Simulation summary

compound & symmetry & system & method & remark & result \\
\hline
CoTi$_{2}$N$_{2}$ & P4/nmm & - & DFT (r2SCAN) & - & largest atomic moment 1.82 μB; magnetisation 0.00 T; size of the spin polarisation at Fermi level 0.00 %; lead of parallel spins over the best other order -18 meV per magnetic atom \\
Ag$_{2}$PtHfO$_{5}$ & P-1 & - & DFT (r2SCAN) & - & formation energy -1.46 eV per atom \\
MoMn & Cmme & - & DFT (r2SCAN) & - & volume 15.1 Å³ per atom \\
Rh4O3 & P-4m2 & - & DFT (r2SCAN) & - & formation energy -0.48 eV per atom \\
Cu$_{3}$VS$_{3}$ & Cmm2 & - & r2SCAN+rVV10 & the magnetic order is undecided & largest atomic moment 1.72 μB; magnetisation 0.03 T; size of the spin polarisation at Fermi level 36 % \\
MgRu & P4/mmm & - & DFT (r2SCAN) & - & volume 15.7 Å³ per atom \\
Mg$_{2}$Nb$_{3}$W$_{5}$ & Cmme & - & DFT (r2SCAN) & - & volume 17.3 Å³ per atom \\
MgGa$_{2}$SnO$_{6}$ & Pna2$_{1}$ & - & DFT (r2SCAN) & - & density 5.76 g/cm³; cohesive energy 4.96 eV/atom \\
AlHfVO$_{6}$ & P2$_{1}$/c & - & DFT (r2SCAN) & - & volume 9.8 Å³ per atom \\
Ga & Cmce & no spin & DFT (r2SCAN) & - & formation energy 0.00 eV per atom \\
Co$_{2}$Be$_{2}$Al & P4/mmm & - & DFT (r2SCAN) & - & volume 9.5 Å³ per atom \\
Zr$_{2}$Pt$_{2}$GeSi & P2$_{1}$/m & - & r2SCAN+D4 & - & shear modulus 100 GPa; Young's modulus 256 GPa \\
Cs$_{3}$AgI$_{2}$ & P-3m1 & - & DFT (r2SCAN) & - & volume 47.8 Å³ per atom \\
Au$_{2}$Hf$_{2}$O$_{5}$ & P4/mbm & - & DFT (r2SCAN) & - & volume 13.6 Å³ per atom \\
CuGa$_{3}$O$_{6}$ & P2/m & - & DFT (r2SCAN) & - & density 5.86 g/cm³; energy above competing phases 51 meV/atom; cohesive energy 4.62 eV/atom; states at Fermi level 0.06 per eV per atom \\
Mg$_{3}$W$_{5}$Ag$_{2}$ & P4/nmm & - & DFT (r2SCAN) & - & formation energy -0.05 eV per atom \\
Zr$_{2}$Ta$_{2}$Mn$_{3}$ & I4/mmm & - & DFT (r2SCAN) & - & density 9.77 g/cm³; energy above competing phases 115 meV/atom; cohesive energy 5.28 eV/atom; states at Fermi level 0.73 per eV per atom \\
ScSnSbS$_{5}$ & C2/m & - & r2SCAN+rVV10 & - & volume 23.5 Å³ per atom \\
GaAl$_{2}$BN$_{4}$ & P2$_{1}$ & - & DFT (r2SCAN) & - & density 3.92 g/cm³; energy above competing phases 48 meV/atom; cohesive energy 5.70 eV/atom \\
V$_{2}$Mn$_{2}$C & P4/mmm & - & DFT (r2SCAN) & - & net magnetic moment 0.54 μB per atom \\
YScO$_{2}$ & R-3m & - & hybrid DFT (HSE06) & - & calculated band gap 0.00 eV \\
Sr3GdAl8O16 & P21 & - & DFT (r2SCAN) & - & bulk modulus 95 GPa \\
AuGa$_{3}$O$_{6}$ & P2$_{1}$/m & - & DFT (r2SCAN) & - & net magnetic moment 0.00 μB per atom \\
RuIrO$_{5}$ & P2$_{1}$ & - & r2SCAN+rVV10 & - & density 7.96 g/cm³; energy above competing phases 81 meV/atom; cohesive energy 4.97 eV/atom; states at Fermi level 0.37 per eV per atom \\